Simulation summary

Formula  System  Method  Remark  Result
interstitial H near the interface of ZrO2/SiO2 on Si(001)  1.3 Å into the amorphous SiO2 from interface 1, the upper (001) face of Si against SiO2, bonded to 1 O at charge +1, bonded to 1 Si at charge -1  HSE06  one site in one model; its rebonding leaves an atom further out short of a bond; this method missed its lab check  trap energy E_T − E_V for the +1/0 transition, referenced to the Si valence band 0.52 eV; (+1/0) charge transition level below the CBM of Si 0.61 eV; (+1/0) charge transition level above the VBM of amorphous SiO2 4.38 eV; energy from the +1/0 transition level up to the amorphous SiO2 CBM 3.09 eV; (+1/0) charge transition level above the VBM of amorphous ZrO2 3.61 eV; energy from the +1/0 transition level up to the amorphous ZrO2 CBM 1.45 eV
N on Si's site near the interface of SiO2 on Si(001) (model 3)  0.8 Å into the amorphous SiO2 from interface 1  HSE06  one site in one model; includes a wider rearrangement of the stack; its rebonding leaves an atom further out short of a bond; this method missed its lab check  trap energy E_T − E_V for the +1/0 transition, referenced to the Si valence band 0.39 eV; trap energy E_T − E_V for the 0/-1 transition, referenced to the Si valence band 0.90 eV
interstitial O near the Si(001)/HfSiO4 interface  0.5 Å inside the Si at interface 2, the lower (001) face against HfSiO4, bonds to 3 Si in the +2 charge state and to 2 Si in the -2 charge state  r²SCAN  one site in one model; a metastable level in HSE06; its rebonding leaves an atom further out short of a bond; the same calculation in HSE06 missed its lab check  trap energy E_T − E_V for the -1/-2 transition, referenced to the Si valence band 0.76 eV
an N vacancy with added H near the interface of Si2N2O on Si(001)  0.2 Å into the Si from interface 1  r²SCAN  one site in one model; one charge is only metastable; the defect moves or rebonds away from this site; includes a wider rearrangement of the stack; the same calculation in HSE06 missed its lab check  trap energy E_T − E_V for the +1/0 transition, referenced to the Si valence band -0.78 eV
a Si vacancy near the interface of HfO2 on Si(001)  8.5 Å into the Si from interface 2, the lower (001) face of Si against HfO2, at a site bonded to 4 Si  HSE06  one site in one model; this method missed its lab check  trap energy E_T − E_V for the 0/-1 transition, referenced to the Si valence band 0.78 eV; (0/-1) charge transition level below the CBM of Si 0.35 eV; (0/-1) charge transition level above the VBM of amorphous HfO2 3.55 eV; energy from the 0/-1 transition level up to the amorphous HfO2 CBM 2.01 eV
O vacancy near the interface of Hf0.5Zr0.5O2/SiO2 on the (001) surface of Si  2.7 Å into the amorphous Hf0.5Zr0.5O2 from interface 2, the first interface of SiO2 with Hf0.5Zr0.5O2, at a site bonded to 1 Hf + 2 Zr  r²SCAN  one site in one model; a metastable level in HSE06; the same calculation in HSE06 missed its lab check  trap energy E_T − E_V for the +1/0 transition, referenced to the Si valence band 0.60 eV